DFT results

ZnTe, Ti-for-Zn substitution / r²SCAN+rVV10 with HSE06 band edges (remark: this method missed its lab check on levels) / zero phonon line (electron capture at charge +1): 1.53 eV / relaxation energy (electron capture at charge +1): 0.15 eV / mean phonon energy (electron capture at charge +1): 21 meV / lower bound on the Huang Rhys factor (electron capture at charge +1): 7.1 / classical barrier to nonradiative capture (electron capture at charge +1): 3.18 eV / emission width at 300 K (electron capture at charge +1): 0.21 eV
Al7BN8 (space group Cm), Ti-for-Al substitution, ordered alloy, Wyckoff position 4b, coordinated by 4 N at an average distance of 1.90 Å / DD-RSH-CAM (remark: this method missed its lab check on levels) / zero phonon line (hole capture at charge 0): 3.51 eV / relaxation energy (hole capture at charge 0): 0.94 eV / mean phonon energy (hole capture at charge 0): 90 meV / lower bound on the Huang Rhys factor (hole capture at charge 0): 10.4 / classical barrier to nonradiative capture (hole capture at charge 0): 1.76 eV / emission peak if radiative (hole capture at charge 0): 2.57 eV
tetragonal MgF2, P-for-Mg substitution / DD-RSH-CAM / zero phonon line (hole capture at charge 0): 9.98 eV / relaxation energy (hole capture at charge 0): 4.15 eV / mean phonon energy (hole capture at charge 0): 37 meV / lower bound on the Huang Rhys factor (hole capture at charge 0): 110.9 / classical barrier to nonradiative capture (hole capture at charge 0): 2.04 eV / emission peak if radiative (hole capture at charge 0): 5.82 eV
zircon (ZrSiO4), Ir-for-Zr substitution / HSE / zero phonon line (electron capture at charge 0): 3.90 eV / relaxation energy (electron capture at charge 0): 0.80 eV / mean phonon energy (electron capture at charge 0): 97 meV / lower bound on the Huang Rhys factor (electron capture at charge 0): 8.3 / classical barrier to nonradiative capture (electron capture at charge 0): 3.00 eV / emission peak if radiative (electron capture at charge 0): 3.10 eV
4H-SiC (space group P63mc), Cr on C's site, on the 2a site with 4 Si neighbours at a mean 1.89 Å / HSE (remark: this method missed its lab check on levels) / zero phonon line (hole capture at charge 0): 2.18 eV / relaxation energy (hole capture at charge 0): 0.49 eV / mean phonon energy (hole capture at charge 0): 63 meV / lower bound on the Huang Rhys factor (hole capture at charge 0): 7.7 / classical barrier to nonradiative capture (hole capture at charge 0): 1.46 eV / emission peak if radiative (hole capture at charge 0): 1.69 eV
HfZrO4 (space group P2_1), B-for-Zr substitution, atomically ordered alloy / DD-RSH-CAM (remark: this method missed its lab check on levels) / zero phonon line (electron capture at charge 0): 4.92 eV / relaxation energy (electron capture at charge 0): 1.47 eV / mean phonon energy (electron capture at charge 0): 55 meV / lower bound on the Huang Rhys factor (electron capture at charge 0): 26.5 / classical barrier to nonradiative capture (electron capture at charge 0): 2.03 eV / emission peak if radiative (electron capture at charge 0): 3.45 eV
monoclinic ZrO2 (space group P21/c), Fe on Zr's site / r²SCAN with HSE06 band edges (remark: this method missed its lab check on levels) / zero phonon line (hole capture at charge -2): 3.72 eV / relaxation energy (hole capture at charge -2): 0.73 eV / mean phonon energy (hole capture at charge -2): 69 meV / lower bound on the Huang Rhys factor (hole capture at charge -2): 10.6 / classical barrier to nonradiative capture (hole capture at charge -2): 3.03 eV / emission width at 300 K (hole capture at charge -2): 0.57 eV
rutile TiO2 (space group P4_2/mnm), Br-for-O substitution / DD-RSH-CAM (remark: this method missed its lab check on levels) / zero phonon line (hole capture at charge 0): 3.47 eV / relaxation energy (hole capture at charge 0): 0.94 eV / mean phonon energy (hole capture at charge 0): 84 meV / lower bound on the Huang Rhys factor (hole capture at charge 0): 11.3 / classical barrier to nonradiative capture (hole capture at charge 0): 1.68 eV / emission peak if radiative (hole capture at charge 0): 2.52 eV
BN (space group F-43m), Cu-for-B substitution / r²SCAN with HSE06 band edges (remark: this method missed its lab check on levels) / zero phonon line (electron capture at charge 0): 3.46 eV / relaxation energy (electron capture at charge 0): 0.42 eV / mean phonon energy (electron capture at charge 0): 118 meV / lower bound on the Huang Rhys factor (electron capture at charge 0): 3.6 / classical barrier to nonradiative capture (electron capture at charge 0): 5.42 eV / emission width at 300 K (electron capture at charge 0): 0.53 eV
CuAu-ordered GaAlAs2, Fe-for-Ga substitution, atomically ordered alloy / HSE (remark: this method missed its lab check on levels) / zero phonon line (electron capture at charge 0): 1.29 eV / relaxation energy (electron capture at charge 0): 0.11 eV / emission peak if radiative (electron capture at charge 0): 1.18 eV / emission width at 300 K (electron capture at charge 0): 0.18 eV
zinc-blende GaAs (space group F-43m), Ta on Ga's site / HSE / zero phonon line (electron capture at charge +1): 0.80 eV / relaxation energy (electron capture at charge +1): 0.11 eV / mean phonon energy (electron capture at charge +1): 26 meV / lower bound on the Huang Rhys factor (electron capture at charge +1): 4.2 / classical barrier to nonradiative capture (electron capture at charge +1): 1.09 eV / emission peak if radiative (electron capture at charge +1): 0.69 eV
B-Ta2O5, Ru interstitial defect / r²SCAN with HSE06 band edges (remark: a lower state may be missing; a charge may not be stable) / zero phonon line (electron capture at charge +3): 2.54 eV / relaxation energy (electron capture at charge +3): 0.88 eV / mean phonon energy (electron capture at charge +3): 62 meV / lower bound on the Huang Rhys factor (electron capture at charge +3): 14.3 / classical barrier to nonradiative capture (electron capture at charge +3): 0.78 eV / emission width at 300 K (electron capture at charge +3): 0.60 eV
In4AsP3 (space group P-43m), Ti interstitial defect, atomically ordered alloy / DD-RSH-CAM (remark: a lower state may be missing; this method missed its lab check on levels) / zero phonon line (electron capture at charge +3): 0.80 eV / relaxation energy (electron capture at charge +3): 0.17 eV / mean phonon energy (electron capture at charge +3): 33 meV / lower bound on the Huang Rhys factor (electron capture at charge +3): 5.1 / classical barrier to nonradiative capture (electron capture at charge +3): 0.58 eV / emission peak if radiative (electron capture at charge +3): 0.63 eV